Formula	Case	Functional	Remark	Result
a Si dangling bond (backed by three O) with added H near the interface of SiO2 on Si(111)	4.8 Å into the amorphous SiO2 from interface 2	HSE06	one site in one model	net spin moment (charge state 0) 0.00 μB
interstitial H in the Si₄O₅N₂/Si(001) interface region	0.9 Å from interface 2 into the Si, q = +1: bonded to 1 N, q = -1: bonded to 1 Si	HSE06	one site in one model; its depth differs with its charge	net spin moment (charge state -1) 0.00 μB; length of the H atom's shortest bond, to Si (charge state -1) 1.734 Å; intrinsic atomic orbital (IAO) charge of the H atom (charge state -1) -0.25 e
an O vacancy near the interface of SiO2 on the polar faces of 4H-SiC	1.7 Å into the amorphous SiO2 from interface 2, the C face, (000-1), of 4H-SiC against SiO2, at a site bonded to 2 Si	HSE06	one site in one model	net spin moment (charge state +2) 0.00 μB; shortest distance across the vacancy, Si-Si (charge state +2) 4.00 Å
single oxygen vacancy with 2 extra H near the amorphous SiO₂/amorphous InGaZnO₄ heterointerface (model 2)	d_int = 1.2 Å (in a-InGaZnO₄, from interface #1)	HSE06	one site in one model; the passivant doesn't stay bonded at the defect	net spin moment (charge state +3) 1 μB; largest Hirshfeld spin of one atom, on Zn (charge state +3) 0.31 μB
Pd on Se's site in free-standing monolayer 2H-WSe2	-	HSE06	such sites, shapes and spins missed their lab check	net spin moment (charge 0) 0.0 μB; distance from the Pd atom to its nearest neighbour, W (charge 0) 2.66 Å; Bader charge of the Pd atom (charge 0) -0.30 e; net spin moment (charge -1) 1 μB; distance from the Pd atom to its nearest neighbour, W (charge -1) 2.63 Å; Bader charge of the Pd atom (charge -1) -0.34 e
H-decorated •Ge≡Ge_3 center in the near-interface region of a HfO₂/Ge(001) stack	0.4 Å into the germanium from its upper (001) interface with HfO₂ (interface 1)	HSE06	one site in one model	net spin moment (charge state 0) 0.00 μB
O vacancy with 2 neighboring O replaced by 2 N, near the a-Al₂O₃/a-InGaZn₄O₇ interface	d_int = 0.2 Å (in a-Al₂O₃, from interface #1)	HSE06	one site in one model	net spin moment (charge state +4) 2 μB; largest Hirshfeld spin of one atom, on N (charge state +4) 1.10 μB
In_Te in free-standing monolayer 2H-MoTe₂	-	HSE06	such sites, shapes and spins missed their lab check	net spin moment (charge -1) 0.0 μB; distance from the In atom to its nearest neighbour, Mo (charge -1) 2.72 Å; Bader charge of the In atom (charge -1) 0.35 e
Se vacancy with added N near the interface of amorphous HfO2 on monolayer WSe2	at a depth of 1.6 Å in single-layer WSe₂ from interface 1	HSE06+D3(BJ)	one site in one model	net spin moment (charge state 0) 1 μB; length of the N atom's shortest bond, to W (charge state 0) 1.996 Å; intrinsic atomic orbital (IAO) charge of the N atom (charge state 0) -0.69 e; largest Hirshfeld spin of one atom, on N (charge state 0) 0.23 μB
Mo adatom on free-standing phosphorene	-	HSE06	the same atoms are lower as another defect; such sites, shapes and spins missed their lab check	net spin moment (charge +1) 1 μB; distance from the Mo atom to its nearest neighbour, P (charge +1) 2.29 Å; height of the Mo atom above the sheet's outer atomic plane (charge +1) 1.36 Å; Bader charge of the Mo atom (charge +1) 0.69 e; net spin moment (charge 0) 2 μB; distance from the Mo atom to its nearest neighbour, P (charge 0) 2.20 Å
interstitial H in the Si₃N₄/Si(001) interface region	1.5 Å from interface 1 in a-Si₃N₄, bonded to 1 N for q = +1 and to 1 Si for q = -1	HSE06	one site in one model	net spin moment (charge state -1) 0.00 μB; length of the H atom's shortest bond, to Si (charge state -1) 1.5 Å; intrinsic atomic orbital (IAO) charge of the H atom (charge state -1) -0.24 e
an O vacancy near the interface of amorphous HfO2 on amorphous InGaZnO4	6.5 Å into the amorphous InGaZnO4 from interface 2, at a site bonded to 1 Ga + 1 In + 1 Zn	HSE06	one site in one model	net spin moment (charge state 0) 0.00 μB; shortest distance across the vacancy, Ga-In (charge state 0) 2.96 Å